Compound & System & Theory & Remark & Result \\
\hline
α-cristobalite SiO2(101) with 4.9 single silanols per nm² & reaction O-TaCl4* + BH3 → O-TaHCl3* + BH2Cl (ligand swap with a co-reactant; following O-H* + TaCl5 → O-TaCl4* + HCl; the grafted Ta is bonded to one O and one OH of the surface), 1.63 nm² cell & rev-vdW-DF2//r²SCAN+rVV10 & not checked against measurements; the saddle may be that of another motion & E$_{a}$ from the adsorbed state 1.12 eV; apparent barrier referenced to separated reactants 0.28 eV; ΔE‡_rev (adsorbed products) 0.40 eV; overall energy barrier including desorption (largest rise from any state to a later one) 1.32 eV \\
a single Mo adatom on two layers of pseudomorphic Mo on Ta(110) & - & r²SCAN+rVV10 & the added element's arrangement is assumed & adatom–Mo bond length (shortest) at the most stable site 2.39 Å; vertical distance above the outermost atom of the clean surface, at the minimum-energy site 1.69 Å; Bader charge at the most stable site -0.18 e; abs(m$_{s}$) of the adatom from Hirshfeld partitioning, lowest-energy adsorption site 0.00 Bohr magnetons \\
substrate-free HfO$_{2}$ film with a thickness of 6 cation layers, cut parallel to the (100) plane of the polar Pca21 crystal & polar axis c, 1×2 cell, bare, doped with 1 Si for Hf per 51 Å² cell, dopants in the outermost cation layer & r²SCAN+rVV10 & this method missed its lab check; the doped film is only metastable; includes the doped film's leaving its phase with the dopants in the middle & segregation energy, E(Si at this site) − E(Si at slab center) -0.527 eV per Si \\
gas-phase reaction SiH3(NEt2) + H2O → SiH2(NEt2)(OH) + H2 & - & transition-state theory on PBE0-D3(BJ) & not checked against measurements; the barrier from the reactants' complex may be much higher & log10 of the effective first-order rate constant in s⁻¹ for 100 Pa of coreactant at 200 °C -11.3; log10 of the effective first-order rate constant in s⁻¹ for 100 Pa of coreactant at 300 °C -9.0; log10 of the effective first-order rate constant in s⁻¹ for 100 Pa of coreactant at 400 °C -7.4 \\
the fourth intermediate in the aqueous cleavage of the Si-N bond of Si(NH2)2(OH)-NHSiH3 (a cluster model of silicon nitride) by water (helped by acetic acid) & 3 further explicit waters, etchant at 1 mol/L, associative path; at this point: adduct & B3LYP-D4/C-PCM & - & Si–N_LG distance (LG: leaving group) 1.770 Å \\
one Cs atom on a perfect, vacancy-free 1H-WSe$_{2}$ ML sheet (freestanding) & - & r²SCAN+rVV10 & not checked against measurements & E$_{b}$ for penetration through the sheet, from the landing site 11.62 eV \\
Rh-substituting S at the [001] symmetric tilt Σ5 (310) grain boundary in CsCl-type RhAl & solute concentration at the boundary of 1 atom/0.84 nm² & RPBE & not checked against measurements & segregation energy at the most stable site, relative to a substitutional site in bulk RhAl (negative = favorable segregation) -1.87 eV \\
SiH2F adsorbed on Ni-terminated δ-Ni2Si(100) (axes b < a < c) & - & r²SCAN+rVV10//rev-vdW-DF2 & the same calculation in rev-vdW-DF2 missed its lab check & formation energy relative to HF(g), SiH$_{4}$(g) and H$_{2}$(g) -3.42 eV \\